Relaxed structures from a DFT study of P substituting for Ni at the coincidence interface of Pnma NiSi(010) with Ta-terminated WC-type TaN(0001)

They can include metastable forms and reference structures, such as a clean host or a free molecule. Learned potentials proposed many of the starting structures, and made any amorphous part.

A periodic cell (N57Ni71PSi72Ta76), relaxed in r2SCAN with the first 58 atoms held:
277
Lattice="5.1101 5.5699 0 -15.3303 11.1397 0 -0.7997 1.3897 23.2833" pbc="T T T"
Ni -5.706 10.782 0.133
Si 3.203 4.311 0.188
Ni 1.537 6.147 0.25
Si -11.714 9.911 0.244
Ni -13.407 11.469 0.21
Si -9.02 13.521 0.212
Ni -1.057 0.913 0.331
Si 0.641 2.353 0.281
Si -1.726 4.547 0.31
Si -9.802 7.371 0.289
Si -7.123 8.72 0.261
Ni -8.191 11.133 0.304
Ni -10.764 12.067 0.304
Ni -5.947 6.6 0.428
Ni -0.877 6.773 0.406
Si -4.217 8.342 0.368
Si -1.801 9.191 0.352
Ni -3.2 11.145 0.428
Ni -3.438 6.082 0.469
Si 0.846 8.458 0.471
N -1.903 2.437 19.924
N 2.139 5.364 19.903
N 0.242 7.666 19.917
N -12.416 11.509 19.925
N -9.488 11.824 19.906
N -6.497 12.125 19.926
N -14.309 13.854 19.919
N -11.359 14.149 19.904
N -8.415 14.457 19.9
N -10.294 16.795 19.917
N -3.801 4.75 19.964
N -0.84 5.051 19.951
N -5.695 7.109 19.98
N -2.747 7.384 19.996
N -10.554 9.184 19.959
N -7.588 9.476 19.951
N -4.634 9.766 19.971
N -1.7 10.045 20.001
N -3.565 12.411 19.983
Ta 1.862 7.042 21.324
Ta -7.904 11.197 21.326
Ta -9.766 13.466 21.331
Ta -0.34 1.745 21.382
Ta 0.819 4.392 21.363
Ta -4.139 6.348 21.449
Ta -1.116 6.737 21.421
Ta -5.986 8.781 21.414
Ta -0.087 9.301 21.376
Ta -4.951 11.445 21.409
Ta -12.706 13.131 21.354
Ta -6.839 13.784 21.362
Ta -11.604 15.769 21.408
Ta -8.736 16.132 21.385
Ta -2.147 4.115 21.474
Ta -7.13 6.185 21.466
Ta -8.928 8.512 21.467
Ta -3.072 9.076 21.471
Ta -10.824 10.837 21.452
Ni -10.811 14.225 1.748
Si -9.965 16.375 1.749
Si -7.168 12.476 1.821
Si -12.517 12.717 1.826
Ni -0.787 3.151 1.947
Ni 1.766 3.719 1.896
Si 0.132 5.347 1.936
Si -9.858 10.757 1.92
Ni -8.228 14.829 1.861
Si 2.609 7.219 1.953
Ni -10.78 8.623 1.97
Ni -3.26 3.902 2.145
Si -4.985 5.388 2.106
Si -7.465 6.968 2.119
Ni -5.763 8.615 2.127
Si -2.367 7.162 2.156
Ni -0.664 8.707 2.225
Ni -8.238 9.211 2.189
Si -4.86 10.798 2.186
Ni -3.199 9.31 2.258
Ni -0.778 0.947 3.452
Si 0.906 2.445 3.547
Si 3.469 4.321 3.45
Ni -13.513 11.403 3.503
Ni -10.924 12.106 3.489
Si -9.236 13.608 3.5
Ni 1.776 5.872 3.622
Si -11.806 9.907 3.569
Ni -8.372 11.421 3.634
Si -1.612 4.414 3.706
Si -9.307 7.999 3.729
Ni -3.329 5.892 3.81
Ni -0.754 6.576 3.759
Si 0.933 8.09 3.785
Si -6.714 9.871 3.794
Ni -3.329 11.404 3.846
Ni -5.869 12.08 3.759
Ni -5.888 6.55 3.881
Si -4.227 8.066 3.857
Si -1.61 9.947 3.866
Ni -10.888 14.213 5.149
Si -10.03 16.4 5.137
Ni 1.91 3.729 5.206
Si 2.808 7.155 5.223
Si -10.048 10.839 5.23
Si -12.55 12.675 5.157
Ni -8.345 14.886 5.215
Ni -0.638 3.093 5.269
Si 0.236 5.262 5.34
Ni -10.926 8.646 5.324
Si -7.505 12.712 5.31
Ni -3.195 3.781 5.42
Ni -8.378 9.313 5.373
Si -4.905 5.279 5.504
Si -7.515 7.144 5.496
Si -2.348 7.162 5.457
Ni -5.818 8.652 5.543
Ni -0.651 8.668 5.497
Ni -3.244 9.328 5.51
Si -4.962 10.817 5.475
Ni -0.724 0.967 6.836
Ni -13.538 11.418 6.833
Si 0.962 2.463 6.892
Ni 1.901 5.868 6.892
Ni -8.522 11.447 6.942
Ni -11.015 12.107 6.89
Si -9.357 13.666 6.888
Si -11.807 15.425 6.878
Si -1.577 4.353 7.041
Ni -0.651 6.565 7.036
Si -9.419 8.036 7.04
Si -11.86 9.897 6.971
Ni -3.293 5.867 7.124
Ni -5.904 6.574 7.149
Si 1.029 8.104 7.127
Si -6.873 9.923 7.149
Ni -3.37 11.402 7.136
Ni -5.986 12.12 7.079
Si -4.215 8.094 7.215
Si -1.65 9.941 7.181
Ni 1.984 3.659 8.539
Si 0.413 5.208 8.52
Si -10.073 16.445 8.482
Ni -0.532 3.083 8.623
Si 2.905 7.049 8.575
Si -2.229 7.204 8.585
Si -10.083 10.908 8.615
Si -12.575 12.595 8.579
Si -7.701 12.749 8.626
Ni -10.88 14.189 8.613
Ni -8.385 14.954 8.559
Ni -8.504 9.235 8.665
Si -4.995 10.922 8.742
Ni -3.141 3.829 8.815
Si -4.9 5.329 8.799
Si -7.598 7.134 8.816
Ni -11.073 8.649 8.797
Ni -5.905 8.677 8.805
Ni -0.552 8.711 8.771
Ni -3.248 9.323 8.903
Ni -0.439 6.473 10.075
Ni -13.709 11.45 10.217
Ni 2.018 5.662 10.377
Ni -5.965 6.617 10.415
Ni -11.135 12.125 10.377
Si 0.938 2.51 10.46
Si -9.806 7.663 10.515
Si -12.082 9.932 10.535
Ni -6.556 12.018 10.514
Si -12.138 14.642 10.493
Si -9.576 14.749 10.526
Ni -1.969 2.405 10.607
Si -0.71 4.316 10.629
P -2.624 5.631 10.639
Si 4.31 6.004 10.559
Si -4.386 8.069 10.604
Si 0.829 8.296 10.63
Si -7.366 9.713 10.601
Si -1.418 10.029 10.644
Ni -3.245 11.516 10.573
Ni -9.745 9.932 10.701
Si -8.863 12.176 10.652
Ni -2.198 7.869 10.754
Ni -5.136 10.068 10.76
Ta -12.706 13.148 12.637
Ta -0.349 1.732 12.749
Ta -2.269 4.083 12.739
Ta 0.778 4.351 12.701
Ta -4.049 6.41 12.7
Ta 1.809 6.992 12.726
Ta -3.055 9.165 12.747
Ta -13.748 10.492 12.715
Ta -6.698 13.796 12.678
Ta -11.632 15.808 12.725
Ta -7.011 6.118 12.781
Ta -1.1 6.665 12.752
Ta -8.814 8.504 12.776
Ta -5.968 8.753 12.774
Ta -0.108 9.322 12.813
Ta -10.777 10.899 12.777
Ta -7.821 11.158 12.782
Ta -4.894 11.492 12.784
Ta -9.73 13.463 12.754
N -1.932 2.405 14.188
N 1.039 2.706 14.178
N -3.825 4.762 14.221
N -0.859 5.027 14.194
N 2.119 5.344 14.19
N -8.622 6.829 14.24
N -5.668 7.106 14.225
N -2.739 7.406 14.188
N 0.222 7.669 14.218
N -10.494 9.179 14.19
N -7.526 9.472 14.238
N -4.625 9.771 14.219
N -1.68 10.054 14.246
N -12.406 11.499 14.176
N -9.423 11.807 14.227
N -6.469 12.124 14.212
N -11.344 14.137 14.164
N -8.341 14.442 14.185
N -10.252 16.778 14.174
Ta -0.316 1.731 15.609
Ta -2.206 4.071 15.629
Ta 0.757 4.366 15.606
Ta -4.08 6.424 15.636
Ta -1.133 6.708 15.633
Ta 1.831 7.004 15.618
Ta -8.908 8.49 15.648
Ta -10.798 10.831 15.629
Ta -7.831 11.132 15.642
Ta -12.688 13.167 15.59
Ta -9.723 13.47 15.616
Ta -6.757 13.772 15.612
Ta -11.613 15.804 15.603
Ta -8.649 16.104 15.605
Ta -7.036 6.139 15.666
Ta -5.954 8.778 15.655
Ta -3.011 9.064 15.651
Ta -0.056 9.352 15.653
Ta -4.877 11.423 15.653
N 2.107 5.347 17.049
N -14.299 13.855 17.046
N -11.345 14.149 17.041
N -8.378 14.451 17.05
N -10.265 16.785 17.049
N -1.927 2.422 17.061
N -3.814 4.764 17.088
N -0.858 5.054 17.071
N -5.689 7.111 17.104
N -2.742 7.4 17.093
N 0.217 7.692 17.076
N -10.531 9.175 17.073
N -7.569 9.465 17.089
N -4.612 9.754 17.1
N -1.664 10.042 17.107
N -12.417 11.512 17.051
N -9.457 11.809 17.064
N -6.491 12.112 17.074
N -3.535 12.4 17.103
Ta -0.322 1.742 18.494
Ta -2.201 4.082 18.529
Ta 0.758 4.376 18.497
Ta -4.088 6.422 18.548
Ta -1.131 6.714 18.527
Ta 1.836 7.015 18.49
Ta -8.928 8.494 18.542
Ta -5.97 8.776 18.542
Ta -0.054 9.352 18.53
Ta -10.817 10.832 18.518
Ta -7.854 11.13 18.504
Ta -4.894 11.422 18.535
Ta -12.698 13.174 18.485
Ta -9.743 13.474 18.482
Ta -6.778 13.774 18.506
Ta -11.62 15.813 18.491
Ta -8.663 16.109 18.495
Ta -7.048 6.137 18.559
Ta -3.013 9.062 18.557

A periodic cell (N57Ni71PSi72Ta76), relaxed in r2SCAN with the first 58 atoms held:
277
Lattice="5.1101 5.5699 0 -15.3303 11.1397 0 -0.7997 1.3897 23.2833" pbc="T T T"
Ni -5.706 10.782 0.133
Si 3.203 4.311 0.188
Ni 1.537 6.147 0.25
Si -11.714 9.911 0.244
Ni -13.407 11.469 0.21
Si -9.02 13.521 0.212
Ni -1.057 0.913 0.331
Si 0.641 2.353 0.281
Si -1.726 4.547 0.31
Si -9.802 7.371 0.289
Si -7.123 8.72 0.261
Ni -8.191 11.133 0.304
Ni -10.764 12.067 0.304
Ni -5.947 6.6 0.428
Ni -0.877 6.773 0.406
Si -4.217 8.342 0.368
Si -1.801 9.191 0.352
Ni -3.2 11.145 0.428
Ni -3.438 6.082 0.469
Si 0.846 8.458 0.471
N -1.903 2.437 19.924
N 2.139 5.364 19.903
N 0.242 7.666 19.917
N -12.416 11.509 19.925
N -9.488 11.824 19.906
N -6.497 12.125 19.926
N -14.309 13.854 19.919
N -11.359 14.149 19.904
N -8.415 14.457 19.9
N -10.294 16.795 19.917
N -3.801 4.75 19.964
N -0.84 5.051 19.951
N -5.695 7.109 19.98
N -2.747 7.384 19.996
N -10.554 9.184 19.959
N -7.588 9.476 19.951
N -4.634 9.766 19.971
N -1.7 10.045 20.001
N -3.565 12.411 19.983
Ta 1.862 7.042 21.324
Ta -7.904 11.197 21.326
Ta -9.766 13.466 21.331
Ta -0.34 1.745 21.382
Ta 0.819 4.392 21.363
Ta -4.139 6.348 21.449
Ta -1.116 6.737 21.421
Ta -5.986 8.781 21.414
Ta -0.087 9.301 21.376
Ta -4.951 11.445 21.409
Ta -12.706 13.131 21.354
Ta -6.839 13.784 21.362
Ta -11.604 15.769 21.408
Ta -8.736 16.132 21.385
Ta -2.147 4.115 21.474
Ta -7.13 6.185 21.466
Ta -8.928 8.512 21.467
Ta -3.072 9.076 21.471
Ta -10.824 10.837 21.452
Ni -10.795 14.226 1.746
Si -7.134 12.48 1.815
Si -12.499 12.718 1.823
Si -9.95 16.378 1.754
Ni -0.766 3.148 1.946
Ni 1.786 3.719 1.895
Si 0.15 5.344 1.931
Si -9.826 10.768 1.927
Ni -8.206 14.832 1.864
Si 2.627 7.215 1.951
Ni -10.744 8.632 1.973
Ni -3.232 3.897 2.139
Si -4.958 5.377 2.09
Si -7.433 6.984 2.124
Ni -5.726 8.631 2.124
Si -2.34 7.162 2.152
Ni -0.636 8.701 2.218
Ni -8.189 9.239 2.199
Si -4.81 10.816 2.182
Ni -3.163 9.318 2.26
Ni -0.748 0.947 3.456
Si 3.499 4.317 3.457
Ni -13.477 11.413 3.506
Ni -10.884 12.118 3.489
Si -9.197 13.614 3.505
Si 0.939 2.45 3.553
Ni 1.81 5.871 3.622
Si -11.756 9.926 3.569
Ni -8.314 11.439 3.645
Si -1.575 4.412 3.702
Si -9.247 8.021 3.732
Ni -3.283 5.889 3.803
Ni -0.713 6.573 3.751
Si -4.164 8.066 3.848
Si 0.978 8.086 3.779
Si -6.647 9.893 3.8
Ni -5.805 12.101 3.754
Ni -5.819 6.551 3.857
Si -1.549 9.947 3.86
Ni -3.259 11.416 3.864
Si -9.993 16.401 5.136
Ni 1.948 3.737 5.223
Si 2.842 7.137 5.246
Si -9.971 10.875 5.237
Si -12.508 12.699 5.157
Ni -10.834 14.221 5.161
Ni -8.286 14.911 5.197
Ni -0.598 3.087 5.252
Si 0.29 5.275 5.343
Ni -10.85 8.669 5.325
Si -7.426 12.736 5.314
Ni -3.137 3.769 5.421
Ni -8.293 9.34 5.378
Si -4.832 5.271 5.495
Si -7.387 7.175 5.464
Si -2.281 7.151 5.454
Ni -5.708 8.664 5.546
Ni -0.583 8.656 5.483
Ni -3.158 9.312 5.496
Si -4.874 10.834 5.465
Ni -0.675 0.963 6.831
Ni -13.493 11.445 6.826
Si 0.96 2.516 6.934
Ni 1.938 5.865 6.939
Si -11.797 9.973 6.917
Ni -10.947 12.165 6.886
Si -9.261 13.681 6.887
Si -11.776 15.424 6.893
Si -1.458 4.377 6.997
Si -9.276 8.035 7.018
Ni -3.201 11.39 7.032
Ni -8.407 11.484 6.964
Ni -3.192 5.852 7.121
Ni -0.602 6.558 7.055
Si 1.078 8.069 7.123
Si -6.721 9.986 7.112
Ni -5.862 12.149 7.091
Ni -5.777 6.537 7.174
Si -4.077 8.046 7.21
Si -1.521 9.886 7.197
Si -10 16.413 8.445
Ni 2.008 3.707 8.578
Si 3.013 7.072 8.605
Ni -10.886 8.728 8.619
Ni -8.329 9.332 8.56
Si -10.002 10.937 8.565
Si -4.733 10.902 8.645
Si -12.561 12.648 8.55
Ni -10.822 14.19 8.61
Ni -8.261 14.929 8.562
Ni -0.479 3.241 8.671
Ni -2.997 3.771 8.715
Si 0.508 5.391 8.743
Si -7.495 7.141 8.729
Ni -5.763 8.681 8.744
Si -7.526 12.754 8.682
Si -4.793 5.277 8.842
Si -2.136 7.03 8.76
Ni -0.473 8.638 8.824
Ni -3.129 9.294 8.873
Ni -13.666 11.432 10.16
Ni 2.275 5.613 10.418
Ni -3.186 5.695 10.426
Ni -5.914 6.664 10.426
Si -9.826 7.67 10.401
Ni -11.251 12.136 10.397
Si 0.869 2.549 10.474
Si -1.138 4.703 10.51
Si -12.021 9.87 10.51
Ni -3.255 11.54 10.491
Si -12.058 14.565 10.512
Si -9.421 14.688 10.492
Ni -1.753 2.458 10.649
Si 4.5 5.982 10.605
Ni 0.082 6.694 10.566
Si -4.268 8.09 10.594
Si -7.389 9.043 10.617
Ni -9.663 9.939 10.597
Si -1.456 10.066 10.634
Si -9.032 12.158 10.634
Si 1.145 8.786 10.671
Ni -5.325 10.157 10.671
Ni -2.061 7.912 10.79
P -6.643 11.959 10.808
Ta -12.76 13.168 12.64
Ta 0.699 4.403 12.651
Ta 1.77 6.995 12.699
Ta -13.832 10.517 12.692
Ta -9.807 13.47 12.726
Ta -6.779 13.781 12.697
Ta -0.375 1.764 12.795
Ta -2.326 4.089 12.759
Ta -7.051 6.121 12.784
Ta -4.122 6.447 12.757
Ta -1.21 6.641 12.772
Ta -8.879 8.472 12.767
Ta -5.985 8.741 12.787
Ta -3.085 9.178 12.762
Ta -0.143 9.337 12.783
Ta -10.839 10.862 12.755
Ta -7.906 11.114 12.766
Ta -4.931 11.458 12.803
Ta -11.685 15.834 12.75
N -1.968 2.413 14.191
N 0.998 2.728 14.175
N -3.873 4.77 14.228
N -0.897 5.037 14.2
N 2.063 5.358 14.162
N -5.705 7.104 14.247
N -2.784 7.42 14.209
N 0.17 7.67 14.196
N -10.547 9.165 14.184
N -7.576 9.452 14.236
N -4.653 9.77 14.242
N -1.707 10.056 14.244
N -12.453 11.504 14.161
N -9.468 11.806 14.202
N -6.517 12.098 14.22
N -11.397 14.147 14.164
N -8.396 14.445 14.167
N -10.295 16.788 14.192
N -8.654 6.815 14.252
Ta -0.347 1.738 15.621
Ta -2.237 4.076 15.633
Ta 0.726 4.374 15.594
Ta -1.163 6.715 15.638
Ta 1.798 7.012 15.608
Ta -8.945 8.484 15.648
Ta -0.084 9.354 15.649
Ta -10.833 10.829 15.617
Ta -7.869 11.126 15.638
Ta -12.721 13.171 15.589
Ta -9.757 13.47 15.606
Ta -6.795 13.765 15.612
Ta -11.646 15.808 15.608
Ta -8.683 16.106 15.601
Ta -7.068 6.139 15.674
Ta -4.114 6.427 15.657
Ta -5.99 8.778 15.664
Ta -3.041 9.068 15.661
Ta -4.913 11.42 15.662
N 2.082 5.351 17.043
N -12.44 11.513 17.046
N -14.319 13.861 17.045
N -11.367 14.15 17.039
N -8.404 14.45 17.044
N -1.95 2.425 17.06
N -3.836 4.763 17.093
N -0.876 5.056 17.071
N -5.713 7.112 17.111
N -2.762 7.404 17.102
N 0.197 7.696 17.074
N -10.557 9.174 17.068
N -7.596 9.462 17.089
N -4.636 9.754 17.106
N -1.685 10.043 17.111
N -9.484 11.808 17.057
N -6.519 12.11 17.073
N -3.558 12.399 17.105
N -10.286 16.786 17.05
Ta -0.333 1.744 18.496
Ta -2.212 4.083 18.532
Ta 0.747 4.378 18.496
Ta -1.142 6.715 18.53
Ta 1.825 7.016 18.489
Ta -8.941 8.494 18.542
Ta -5.983 8.777 18.546
Ta -0.065 9.353 18.532
Ta -10.829 10.832 18.515
Ta -7.868 11.129 18.503
Ta -4.907 11.422 18.539
Ta -12.71 13.175 18.484
Ta -9.755 13.474 18.479
Ta -6.792 13.774 18.505
Ta -11.632 15.814 18.492
Ta -8.674 16.109 18.494
Ta -7.06 6.137 18.563
Ta -4.099 6.423 18.555
Ta -3.024 9.063 18.562

A periodic cell (N57Ni71PSi72Ta76), relaxed in r2SCAN with the first 58 atoms held:
277
Lattice="5.1101 5.5699 0 -15.3303 11.1397 0 -0.7997 1.3897 23.2833" pbc="T T T"
Ni -5.706 10.782 0.133
Si 3.203 4.311 0.188
Ni 1.537 6.147 0.25
Si -11.714 9.911 0.244
Ni -13.407 11.469 0.21
Si -9.02 13.521 0.212
Ni -1.057 0.913 0.331
Si 0.641 2.353 0.281
Si -1.726 4.547 0.31
Si -9.802 7.371 0.289
Si -7.123 8.72 0.261
Ni -8.191 11.133 0.304
Ni -10.764 12.067 0.304
Ni -5.947 6.6 0.428
Ni -0.877 6.773 0.406
Si -4.217 8.342 0.368
Si -1.801 9.191 0.352
Ni -3.2 11.145 0.428
Ni -3.438 6.082 0.469
Si 0.846 8.458 0.471
N -1.903 2.437 19.924
N 2.139 5.364 19.903
N 0.242 7.666 19.917
N -12.416 11.509 19.925
N -9.488 11.824 19.906
N -6.497 12.125 19.926
N -14.309 13.854 19.919
N -11.359 14.149 19.904
N -8.415 14.457 19.9
N -10.294 16.795 19.917
N -3.801 4.75 19.964
N -0.84 5.051 19.951
N -5.695 7.109 19.98
N -2.747 7.384 19.996
N -10.554 9.184 19.959
N -7.588 9.476 19.951
N -4.634 9.766 19.971
N -1.7 10.045 20.001
N -3.565 12.411 19.983
Ta 1.862 7.042 21.324
Ta -7.904 11.197 21.326
Ta -9.766 13.466 21.331
Ta -0.34 1.745 21.382
Ta 0.819 4.392 21.363
Ta -4.139 6.348 21.449
Ta -1.116 6.737 21.421
Ta -5.986 8.781 21.414
Ta -0.087 9.301 21.376
Ta -4.951 11.445 21.409
Ta -12.706 13.131 21.354
Ta -6.839 13.784 21.362
Ta -11.604 15.769 21.408
Ta -8.736 16.132 21.385
Ta -2.147 4.115 21.474
Ta -7.13 6.185 21.466
Ta -8.928 8.512 21.467
Ta -3.072 9.076 21.471
Ta -10.824 10.837 21.452
Si -7.123 12.459 1.808
Si -12.503 12.707 1.831
Ni -10.801 14.219 1.751
Si -9.958 16.372 1.754
Ni -0.774 3.138 1.948
Ni 1.784 3.708 1.904
Si 0.146 5.333 1.929
Si -9.841 10.755 1.923
Ni -8.217 14.826 1.861
Si 2.623 7.207 1.954
Ni -10.758 8.621 1.974
Ni -3.243 3.886 2.144
Si -4.972 5.369 2.092
Si -7.442 6.961 2.121
Ni -5.739 8.598 2.124
Si -2.348 7.145 2.159
Ni -0.647 8.688 2.22
Ni -8.21 9.212 2.202
Si -4.829 10.781 2.179
Ni -3.174 9.295 2.254
Ni -0.758 0.93 3.471
Si 3.493 4.303 3.463
Ni -13.493 11.395 3.504
Ni -10.901 12.098 3.502
Si -9.216 13.599 3.502
Si 0.931 2.429 3.554
Ni 1.8 5.855 3.618
Si -11.782 9.904 3.569
Ni -8.329 11.414 3.623
Si -1.59 4.393 3.706
Si -9.266 7.97 3.719
Ni -3.306 5.868 3.804
Ni -0.728 6.555 3.752
Si 0.961 8.066 3.78
Si -6.662 9.854 3.794
Ni -3.282 11.376 3.846
Ni -5.823 12.056 3.762
Ni -5.848 6.523 3.87
Si -4.188 8.043 3.851
Si -1.576 9.92 3.866
Ni 1.936 3.713 5.223
Si -9.992 10.824 5.222
Si -12.534 12.66 5.18
Ni -10.862 14.197 5.167
Ni -8.308 14.883 5.208
Si -10 16.391 5.161
Ni -0.612 3.06 5.258
Si 0.271 5.247 5.333
Si 2.827 7.114 5.251
Ni -10.87 8.633 5.312
Ni -8.313 9.285 5.336
Si -7.45 12.71 5.287
Ni -3.164 3.747 5.419
Si -4.868 5.246 5.503
Si -7.439 7.102 5.497
Si -2.309 7.127 5.451
Ni -5.75 8.608 5.544
Ni -0.617 8.637 5.489
Ni -3.189 9.282 5.52
Si -4.888 10.769 5.454
Ni -0.702 0.952 6.866
Si 0.947 2.484 6.931
Ni 1.902 5.831 6.93
Si -11.806 9.916 6.936
Ni -13.502 11.412 6.887
Ni -8.427 11.402 6.895
Ni -10.966 12.093 6.907
Si -9.283 13.613 6.87
Si -11.785 15.443 6.892
Si -1.486 4.362 6.987
Ni -0.636 6.531 7.04
Si -9.303 8.005 6.999
Ni -5.872 12.084 7.025
Ni -3.224 5.824 7.105
Si 1.04 8.042 7.107
Si -6.793 9.877 7.138
Ni -3.299 11.363 7.137
Ni -5.831 6.502 7.185
Si -4.134 8.021 7.227
Si -1.59 9.865 7.214
Si -7.529 12.707 8.543
Ni -10.87 14.188 8.532
Ni -8.284 14.875 8.497
Si -9.978 16.373 8.488
Ni -0.525 3.193 8.637
Ni 1.963 3.646 8.608
Si 2.924 7.078 8.595
Si -9.926 10.918 8.57
Si -12.56 12.618 8.555
Ni -3.033 3.746 8.686
Si 0.479 5.378 8.737
Si -2.191 7.018 8.732
Ni -10.913 8.663 8.654
Ni -8.408 9.185 8.671
Si -4.939 10.872 8.738
Si -4.807 5.229 8.818
Si -7.496 7.079 8.821
Ni -5.817 8.622 8.796
Ni -0.511 8.597 8.804
Ni -3.2 9.278 8.893
Ni -10.757 12.399 10.297
Ni -3.185 5.638 10.424
Ni 2.289 5.627 10.423
Ni -5.866 6.538 10.44
Si -9.663 7.742 10.445
Si -9.499 14.527 10.396
Si -12.064 9.558 10.462
Ni -6.348 11.989 10.477
Si -12.081 14.64 10.495
Ni -1.797 2.446 10.643
Si 0.75 2.906 10.566
Si -1.086 4.695 10.555
Si 4.543 6.013 10.558
Ni 0.123 6.697 10.586
Si -4.224 7.943 10.588
Si -7.286 9.698 10.614
Ni -9.663 10.017 10.646
Si -1.462 9.996 10.619
Ni -3.21 11.496 10.563
Si -8.584 12.162 10.634
Si 1.135 8.803 10.667
P -12.804 11.718 10.669
Ni -2.029 7.853 10.777
Ni -5.033 9.962 10.757
Ta 0.695 4.446 12.685
Ta 1.79 7.01 12.708
Ta -13.83 10.541 12.657
Ta -10.84 10.892 12.719
Ta -12.747 13.22 12.657
Ta -9.767 13.477 12.736
Ta -6.741 13.788 12.673
Ta -11.667 15.853 12.74
Ta -0.361 1.791 12.786
Ta -2.318 4.089 12.775
Ta -7.037 6.12 12.788
Ta -4.109 6.43 12.778
Ta -1.204 6.645 12.784
Ta -8.832 8.515 12.77
Ta -5.964 8.75 12.773
Ta -3.074 9.159 12.755
Ta -0.136 9.333 12.785
Ta -7.831 11.144 12.8
Ta -4.902 11.484 12.767
N -12.44 11.521 14.145
N -8.378 14.459 14.144
N -1.958 2.423 14.201
N 1.007 2.746 14.184
N -3.864 4.768 14.24
N -0.893 5.047 14.218
N 2.089 5.372 14.178
N -8.644 6.835 14.238
N -5.694 7.11 14.247
N -2.775 7.42 14.218
N 0.179 7.676 14.206
N -10.523 9.195 14.169
N -7.541 9.469 14.241
N -4.646 9.777 14.223
N -1.701 10.056 14.248
N -9.455 11.815 14.196
N -6.477 12.117 14.217
N -11.362 14.167 14.168
N -10.277 16.811 14.18
Ta -0.335 1.749 15.621
Ta -2.23 4.082 15.644
Ta 0.738 4.384 15.609
Ta -1.156 6.72 15.647
Ta 1.808 7.019 15.616
Ta -8.931 8.499 15.644
Ta -10.819 10.843 15.606
Ta -7.852 11.139 15.638
Ta -12.708 13.187 15.592
Ta -9.744 13.482 15.603
Ta -6.776 13.781 15.602
Ta -11.631 15.821 15.607
Ta -8.669 16.118 15.587
Ta -7.06 6.146 15.672
Ta -4.107 6.431 15.663
Ta -5.977 8.785 15.661
Ta -3.033 9.073 15.66
Ta -0.079 9.357 15.655
Ta -4.898 11.431 15.651
N 2.092 5.357 17.049
N -12.43 11.52 17.038
N -14.31 13.867 17.049
N -11.356 14.158 17.039
N -8.393 14.46 17.036
N -10.275 16.794 17.048
N -1.942 2.43 17.065
N -3.831 4.766 17.098
N -0.869 5.061 17.079
N -5.708 7.117 17.112
N -2.758 7.409 17.106
N 0.202 7.7 17.08
N -10.548 9.184 17.061
N -7.586 9.471 17.087
N -4.628 9.761 17.102
N -1.68 10.047 17.112
N -9.474 11.816 17.052
N -6.507 12.12 17.069
N -3.552 12.407 17.102
Ta -0.328 1.746 18.497
Ta -2.209 4.086 18.535
Ta 0.752 4.381 18.5
Ta -1.139 6.718 18.533
Ta 1.829 7.018 18.492
Ta -8.937 8.498 18.54
Ta -5.98 8.781 18.544
Ta -0.063 9.356 18.534
Ta -10.824 10.836 18.511
Ta -7.863 11.134 18.502
Ta -4.903 11.427 18.536
Ta -12.704 13.178 18.483
Ta -9.749 13.478 18.477
Ta -6.786 13.778 18.501
Ta -11.626 15.817 18.492
Ta -8.668 16.113 18.49
Ta -7.058 6.141 18.563
Ta -4.098 6.425 18.557
Ta -3.022 9.067 18.562
